Calculated properties

* Be$_{5}$Co$_{3}$Ni$_{2}$ in P4/mmm, no. 123, without spin polarization: r2SCAN meta-GGA mass per unit volume 6.59 g cm⁻³, E$_{coh}$ per atom 4.56 eV atom⁻¹, DOS at E$_{F}$ 0.489 per eV per atom
* GeMn$_{3}$O$_{12}$Pr$_{4}$ in P$\bar{1}$, no. 2: r2SCAN+U mass per unit volume 6.78 g cm⁻³, energy relative to competing phases -2 meV atom⁻¹
* NbSiTa$_{3}$Te$_{4}$ in Pbam, no. 55: r2SCAN+rVV10 mass per unit volume 8.25 g cm⁻³, energy relative to competing phases 0 meV atom⁻¹, E$_{coh}$ per atom 5.79 eV atom⁻¹, DOS at E$_{F}$ 0.09 per eV per atom
* IMnSbSe$_{2}$ in C2/m, no. 12: r2SCAN+rVV10 mass per unit volume 5.67 g cm⁻³, energy relative to competing phases -2 meV atom⁻¹, E$_{coh}$ per atom 3.22 eV atom⁻¹
* MgO$_{4}$PbSi in Cc, no. 9: DFT (PBE) mass per unit volume 5.09 g cm⁻³, energy relative to competing phases 5 meV atom⁻¹, E$_{coh}$ per atom 5.40 eV atom⁻¹
* NpCoGe2 in Cmcm: r2SCAN meta-GGA mass per unit volume 10.29 g cm⁻³, energy relative to competing phases -24 meV atom⁻¹, E$_{coh}$ per atom 4.71 eV atom⁻¹, DOS at E$_{F}$ 0.57 per eV per atom
* Hf3Ti2Si3 in P63/mcm: r2SCAN meta-GGA mass per unit volume 8.77 g cm⁻³, energy relative to competing phases -20 meV atom⁻¹, E$_{coh}$ per atom 6.17 eV atom⁻¹, DOS at E$_{F}$ 0.40 per eV per atom
* BrCl$_{4}$Cs$_{2}$Pd in P4/mmm, no. 123: HSEsol mass per unit volume 3.63 g cm⁻³
* BaLiP in P$\bar{6}$m2, no. 187: DFT (PBE) mass per unit volume 3.82 g cm⁻³, energy relative to competing phases 34 meV atom⁻¹, E$_{coh}$ per atom 3.24 eV atom⁻¹
* Ta7Co4B7Te2 in Cm: r2SCAN+rVV10 mass per unit volume 11.59 g cm⁻³, energy relative to competing phases 106 meV atom⁻¹, E$_{coh}$ per atom 6.94 eV atom⁻¹, DOS at E$_{F}$ 0.32 per eV per atom
* Y2RbAsS2 in P-3m1: r2SCAN meta-GGA mass per unit volume 4.18 g cm⁻³, energy relative to competing phases 6 meV atom⁻¹, E$_{coh}$ per atom 5.00 eV atom⁻¹
* KAgZn2F6 in P4/mmm: r2SCAN meta-GGA mass per unit volume 5.02 g cm⁻³, energy relative to competing phases 17 meV atom⁻¹, E$_{coh}$ per atom 3.61 eV atom⁻¹